DFT results

Formula, Case, Method, Remark, Result
H abstraction from adsorbed cyclo[C(CH2)CHCHCHCH] giving adsorbed cyclo[C(CH)CHCHCHCH] and adsorbed H on Ni-terminated δ-Ni2Si(100) (b < a < c setting), -, RPBE//rev-vdW-DF2, -, activation barrier from the adsorbed reactant 1.35 eV; energy of the transition state relative to the gas-phase reactant 0.02 eV
reaction Ni(tmeda)Cl2* → NiCl2* + tmeda* on Si-terminated NiSi2(111), tmeda: tetramethylethylenediamine, RPBE//rev-vdW-DF2, "may be bound too weakly, as this method favours another spin; the path may rise further; a lower path, on which other bonds change too, may exist; it probably has a faster way to split; only an estimate, as no saddle converged", activation barrier from the adsorbed reactant 0.56 eV; energy of the transition state relative to the gas-phase reactant 0.35 eV
scission of surface-bound AlH(CH3) into surface-bound AlH and CH3 on the Al/Ir termination of IrAl(110), -, r²SCAN+rVV10//rev-vdW-DF2, "the same calculation in rev-vdW-DF2 missed its lab check; a bond is so stretched that an adsorbate may be little more than its pieces; the barrier may be far too high, as the path may not begin at the reactant's lowest pose; an earlier saddle may be higher", activation barrier from the adsorbed reactant 1.50 eV
elementary step cyclo[C(CH2CH3)CH2CH2CH2CH2CH]* → cyclo[C(CH2CH3)CH2CH2CH2CHCH]* + H* on the Ru(0001) surface, -, rev-vdW-DF2, this method missed its lab check, activation barrier from the adsorbed reactant 0.12 eV; energy of the transition state relative to the gas-phase reactant -1.43 eV
reaction Ti(CH3)2Cp2* → Ti(cyclo[CCHCHCHCH])(CH3)2(Cp)* + H* on Al-terminated Al3Ti(110), -, optB88-vdW//rev-vdW-DF2, the same calculation in rev-vdW-DF2 missed its lab check; it probably has a faster way to split, activation barrier from the adsorbed reactant 1.24 eV; energy of the transition state relative to the gas-phase reactant 0.49 eV
Co(CH3)Cl* dissociation into CoCl* and CH3* on Co(0001), -, r²SCAN+rVV10//rev-vdW-DF2, the same calculation in rev-vdW-DF2 missed its lab check, activation barrier from the adsorbed reactant 0.35 eV
reaction Co(tmeda)* → Co* + tmeda* on Si-terminated CoSi2(111) precovered with 2.7 Co per nm², "1.12 nm² cell, tmeda: tetramethylethylenediamine", optB88-vdW//rev-vdW-DF2, "the same calculation in rev-vdW-DF2 missed its lab check on clean surfaces' barriers; the barrier may be far too high, as the path may not begin at the reactant's lowest pose", "activation barrier from the adsorbed reactant 1.21 eV; reverse activation barrier from the separately adsorbed products 1.17 eV; energy of the transition state less that on the clean surface, both relative to the gas 0.36 eV"
CH3NH* dissociation to CH3* + NH* on TaSi2(10-12)-Si, -, r²SCAN+rVV10//rev-vdW-DF2, the same calculation in rev-vdW-DF2 missed its lab check; the surface itself rearranges, activation barrier from the adsorbed reactant 2.28 eV